When ordered Mg2Si0.25Sn0.75 (space group Pm-3m) is calculated with evGW0@r2SCAN, the calculated band gap is 0.38 eV.
We ran mBEEF on Sc6Ir5Pt (space group Cmmm) and found that its density of states within about 0.4 eV of the Fermi level is 0.319 states/eV per atom.
When the point defect Li_i[0] in Sc5AlN6 (space group Cmmm) (24-atom simulation cell, with respect to the elemental phases) is calculated with SevenNet-l3i5 (machine-learned potential), the formation energy is 2.40 eV.
We ran SevenNet-0 (machine-learned potential) on Ti4CuNiAl6 (space group P-3m1) and found that its shear modulus (Hill average) is 53.77 GPa, its Young's modulus (Hill average) is 142.0 GPa, its highest zone-centre vibration of the computed cell is 482.1 cm⁻¹, its energy of mixing from Ti2NiAl3 and Ti2CuAl3 in the P63/mmc structure is -2.183 meV/atom, its Poisson's ratio (Hill average) is 0.321 and its longitudinal speed of sound in a polycrystal is 6.843 km/s.
We ran HSE06 on the NiAgSe3(010) surface (space group C2/m) (5.8 Å thick layer) (remark: doubtful) and found that its calculated smallest direct gap is 0.575 eV.
When AlBN2 (space group R3m) is calculated with RS-DDH, the calculated widest gap near the Fermi level is 4.866 eV and the calculated gap between filled and empty levels is 4.866 eV.
We ran HISS on the point defect Pd_Nb[0] in TiNbPdZn (space group P4mm) (32-atom supercell) (remark: doubtful: the average over energy may be far from the value at the Fermi level itself, and can even change the other way) and found that its density of states within about 0.4 eV of the Fermi level is 0.447 states/eV per atom.
We ran r²SCAN on LaScV2O8 (space group I-4m2) and found that its bulk modulus is 130 GPa.
We ran AM05 on the point defect Mg_i[0] in Mg2OS (space group Pmmn) (32-atom supercell) (remark: doubtful: the moment doesn't fit the electron count, so bands are partly filled on this k-mesh) and found that its calculated widest gap near the Fermi level is 2.683 eV and its calculated gap between filled and empty levels is 0.000 eV.
When the point defect Sc_Ti in TiBi4 (space group C2/c) (site fraction 1/6) is calculated with PBEsol, the lattice constant a is 9.266 Å, the lattice constant b is 13.37 Å, the lattice constant c is 5.845 Å, the mean distance from the doped site to its 10 nearest neighbours is 3.011 Å and the change in volume per atom is 0.811 %.
When AgBi3Te4 (space group I4/mmm) is calculated with r2SCAN+D3(BJ)-ATM, the density of states within about 0.4 eV of the Fermi level is 0.478 states/eV per atom.
We ran mBEEF on the point defect Al_Mg in Ba2MgAg2 (space group P4/mbm) (site fraction 1/6) and found that its density of states within about 0.4 eV of the Fermi level is 0.677 states/eV per atom.